{"compound": "PbSiO₄", "space_group": "I4̄", "method": "GLLB-SC", "mean electron effective mass [m_e]": 0.89}
{"compound": "KTlI2", "space_group": "P-3m1", "method": "RPBE", "mean electron effective mass [m_e]": 0.44}
{"compound": "Bi₃SbTe₆", "space_group": "Pm", "system": "-1.5% equibiaxial strain in (001)", "method": "GFN1-xTB (tight binding)", "volume [Å³/atom]": 29.9}
{"compound": "HfTiC2", "space_group": "C2/m", "method": "DFT (PBEsol)", "volume [Å³/atom]": 11.1}
{"compound": "FePtNi₂", "space_group": "Pmm2", "method": "DFT (PBE)", "longest distance from Fe to its first shell of neighbours [Å]": 2.717}
{"compound": "LiBaP", "space_group": "P6̄2m", "system": "biaxially strained by +2.4% in the (0001) plane, cell otherwise fixed", "method": "hybrid DFT (HSE06)", "calculated band gap [eV]": 1.43}
{"compound": "MoCo₂", "space_group": "Fd3̄m", "method": "EAM (force field)", "bulk modulus [GPa]": 176}
{"compound": "SrPbTi₂O₆", "space_group": "Pmm2", "method": "DFT (PBE)", "calculated smallest direct gap [eV]": 2.848}
{"compound": "Sn2WMoS8", "space_group": "Pmm2", "method": "DFT (r2SCAN)", "remark": "doubtful: it includes the strain energy of another functional's geometry", "formation energy [eV/atom]": -0.33}
{"compound": "ScInN2", "space_group": "C2/m", "method": "PET-MAD-S 1.6+D3(BJ) (machine-learned potential)", "bulk modulus [GPa]": 199}
{"compound": "InGaAl4N6", "space_group": "Cm", "method": "DFT (LDA)", "calculated band gap [eV]": 2.50}
{"compound": "Ga2PCl", "space_group": "P-6m2", "method": "rev-vdW-DF2", "lattice constant a [Å]": 3.855, "lattice constant c [Å]": 17.71, "density [g/cm³]": 3.000, "mean distance to the nearest neighbour [Å]": 2.475}
{"compound": "MnCl2", "space_group": "C2/m", "method": "DFT (PBEsol)", "largest spin moment on one atom [μB]": 4.301}
{"compound": "MoReSe₄", "system": "nanosheet, cell parameters taken from MoReS₄", "method": "DFT (PBEsol)", "work function [eV]": 4.26}
{"compound": "LuScSi₂O₇", "space_group": "C2", "method": "vdW-DF-cx", "remark": "doubtful", "mean electron effective mass [m_e]": 2.12}
{"compound": "TaMoC₂", "space_group": "C2/m", "method": "DFT (r2SCAN)", "density [g/cm³]": 11.52, "mean distance to the nearest neighbour [Å]": 2.147, "lattice constant a [Å]": 10.41, "lattice constant b [Å]": 3.118, "lattice constant c [Å]": 8.831, "β of the conventional cell [°]": 114.7}